Formula  Case  Theory  Remark  log10 reaction rate (s⁻¹ per free site, from gas, 1 Torr, 25 °C)  log10 reaction rate (s⁻¹ per free site, from gas, 1 Torr, 250 °C)  log10 reaction rate (s⁻¹ per free site, from gas, 1 Torr, 600 °C)  log10 k (k in s⁻¹, reaction from the adsorbed state, 25 °C)  log10 k (k in s⁻¹, reaction from the adsorbed state, 250 °C)  log10 k (k in s⁻¹, reaction from the adsorbed state, 600 °C)
amorphous SiO2 with 4.1 F per nm²  etch step (*O)SiF3 + ClF3(g) → *OClF2 + SiF4(g) (ClF3 breaking the last Si-O back bond; once the site has reacted with 2 HF), at the Si that starts bonded to F at 1.56, F at 1.57, F at 1.57 and O at 1.60 Å, whose 1.60 Å bond breaks, 1.45 nm² cell  transition-state theory on HSE06-D3(BJ)//r2SCAN+rVV10 with a ωB97M-V cluster correction  r2SCAN+rVV10 missed its lab check on barriers; a lower path may exist; one patch of a glass that a learned potential made; one site of one small amorphous model; the surface is metastable, as it has a lower form  -18.9  -11.0  -6.6  -12.5  -2.6  2.6